{"formula": "hydrogenated amorphous silicon, with 10% H (modelled as H12Si108)", "case": "reaction Si-H + HBr → Si-Br + H2 of one molecule with one Si-H bond, at one 1.49 Å bond picked for a low transition state, with the attacked Si bonded to H at 1.49, Si at 2.32, Si at 2.32 and Si at 2.35 Å, and the leaving H to 1 Si", "xc": "transition-state theory on r²SCAN+rVV10", "remark": "not checked against measurements; a learned potential made the glass; other bonds change too; some cells of the glass have a lower form; may be several orders of magnitude too high; the highest of 3 saddles; a higher saddle may lie on the way; no tunnelling or back reaction", "log10 of the reaction rate per bond in s⁻¹ at 25 °C, in equilibrium with the gas at 1 bar": 4.3}
{"formula": "SrTiO₃ with an amorphous structure", "case": "reaction Sr-O + H2 → Sr-H + H-O of one molecule with one Sr-O bond, at a representative 2.36 Å Sr–O bond, with the attacked Sr coordinated by 8 O, and the leaving O by 1 Ti and 3 Sr at 102°, 110° and 118° to that bond", "xc": "transition-state theory on r²SCAN+rVV10", "remark": "not checked against measurements; a learned potential made the glass; other bonds change too; the search is unsure in glasses with a metal; reducing the cations instead may be far more favourable; the attacked bond doesn't fully break; no tunnelling or back reaction", "log10 of the reaction rate per bond in s⁻¹ at 400 °C, in equilibrium with the gas at 1 bar": -7.2, "log10 of the reaction rate per bond in s⁻¹ at 900 °C, in equilibrium with the gas at 1 bar": -1.3}
{"formula": "SiOₓ (amorphous, x = 1.75, cell formula Si₄₀O₇₀)", "case": "reaction Si-Si + NH3 → Si-NH2 + H-Si of one molecule with one Si-Si bond, attack on Si bonded to 3 O and 1 Si at one representative 2.32 Å bond, displacing Si bonded to 2 O and 2 Si at 106°, 106° and 117° to the breaking bond", "xc": "transition-state theory on r²SCAN+rVV10", "remark": "not checked against measurements; the glass is a bond-switching model; other bonds change too; may be several orders of magnitude too high; the search may have missed a lower form; no tunnelling or back reaction", "log10 of the reaction rate per bond in s⁻¹ at 25 °C, in equilibrium with the gas at 1 bar": -43.5}
{"formula": "Si₂N₂O with an amorphous structure", "case": "reaction Si-O + H2S → Si-SH + H-O of one molecule with one Si-O bond, site selected as typical, Si–O distance 1.64 Å, first shell of 1 O and 3 N for the attacked Si and 2 Si for the leaving O, Si–O–Si = 133°", "xc": "transition-state theory on r²SCAN+rVV10", "remark": "not checked against measurements; a learned potential made the glass; other bonds change too; the attacked bond doesn't fully break; no tunnelling or back reaction", "log10 of the reaction rate per bond in s⁻¹ at 400 °C, in equilibrium with the gas at 1 bar": -24.8, "log10 of the reaction rate per bond in s⁻¹ at 900 °C, in equilibrium with the gas at 1 bar": -12.2}
{"formula": "La₂Si₂O₇ with an amorphous structure", "case": "reaction La-O + H2 → La-H + H-O of one molecule with one La-O bond, for one 2.43 Å bond chosen as representative, with 8 O around the La under attack and 1 Si plus 2 La around the leaving O, at 108° and 157° to the bond", "xc": "transition-state theory on r²SCAN+rVV10", "remark": "not checked against measurements; a learned potential made the glass; other bonds change too; may be several orders of magnitude too high; the search is unsure in glasses with a metal; rough, as the saddle's unstable mode wasn't resolved; the attacked bond doesn't fully break; no tunnelling or back reaction", "log10 of the reaction rate per bond in s⁻¹ at 25 °C, in equilibrium with the gas at 1 bar": -24.7}
{"formula": "amorphous GeSe", "case": "reaction Ge-Se + H2O → Ge-OH + H-Se of one molecule with one Ge-Se bond, at one 2.37 Å bond picked as typical, with the attacked Ge bonded to 2 Se and 2 Ge, and the leaving Se to 2 Ge at an angle of 107° to the bond", "xc": "transition-state theory on r²SCAN+rVV10", "remark": "not checked against measurements; a learned potential made the glass; other bonds change too; may be several orders of magnitude too high; the highest of 2 saddles; no tunnelling or back reaction", "log10 of the reaction rate per bond in s⁻¹ at 25 °C, in equilibrium with the gas at 1 bar": -20.3}
{"formula": "amorphous Na2Si2O5", "case": "reaction Na-O + H2 → Na-H + H-O of one molecule with one Na-O bond, at one 2.24 Å bond picked as typical, with the attacked Na bonded to 5 O, and the leaving O to 1 Si and 3 Na at angles of 86°, 116° and 120° to the bond", "xc": "transition-state theory on r²SCAN+rVV10", "remark": "not checked against measurements; a learned potential made the glass; other bonds change too; may be several orders of magnitude too high; the search is unsure in glasses with a metal; rough, as the saddle's unstable mode wasn't resolved; the attacked bond doesn't fully break; includes a lasting rearrangement of the glass; no tunnelling or back reaction", "log10 of the reaction rate per bond in s⁻¹ at 25 °C, in equilibrium with the gas at 1 bar": -20.4}
{"formula": "MgSiO₃ with an amorphous structure", "case": "reaction Si-O + H2 → Si-H + H-O of one molecule with one Si-O bond, one reaction site chosen for a low transition state: 1.56 Å bond, attacked Si 4-fold coordinated by O, leaving O linked to 1 Si and 1 Mg at 144° from the bond", "xc": "transition-state theory on r²SCAN+rVV10", "remark": "not checked against measurements; a learned potential made the glass; the search is unsure in glasses with a metal; the attacked bond doesn't fully break; no tunnelling or back reaction", "log10 of the reaction rate per bond in s⁻¹ at 400 °C, in equilibrium with the gas at 1 bar": -6.0, "log10 of the reaction rate per bond in s⁻¹ at 900 °C, in equilibrium with the gas at 1 bar": -0.6}
{"formula": "In₂O₃ with an amorphous structure", "case": "reaction In-O + NH3 → In-NH2 + H-O of one molecule with one In-O bond, one site picked for a low TS, d(In–O) = 2.1 Å, CN(attacked In) = 5 O, CN(leaving O) = 4 In, ∠In–O–In = 109°, 122°, 123° to the bond", "xc": "transition-state theory on r²SCAN+rVV10", "remark": "not checked against measurements; a learned potential made the glass; other bonds change too; may be several orders of magnitude too high; the search is unsure in glasses with a metal; leaves out any barrier to the bond's final parting; includes a lasting rearrangement of the glass; no tunnelling or back reaction", "log10 of the reaction rate per bond in s⁻¹ at 25 °C, in equilibrium with the gas at 1 bar": -8.1}